Computed values

GeO in P4/nmm, neutral O vacancy, 32-atom cell, Ge-rich by optB88-vdW (remark: doubtful: the cell's symmetry or starting geometry may have kept it from a lower structure) → formation enthalpy 1.64 eV
InGa2As3 (indium gallium arsenide) in Imm2, (100) face, t_film = 6.1 Å by PET-MAD-S 1.6 (machine-learned potential) → surface energy σ 0.67 J/m²
Ta3NbO10 (tantalum niobium oxide) in Amm2, N_O (site 3 of 6), 1 in every 20 substituted by DFT-PBEsol → cell spin magnetic moment 1 μB, max. atomic spin moment m_s 0.514 μB
In4Ga3AlN8 (indium gallium aluminum nitride) in Cm, neutral Cu_i, 32-atom supercell, referenced to the pure elements by DFT (r2SCAN) → formation enthalpy 3.82 eV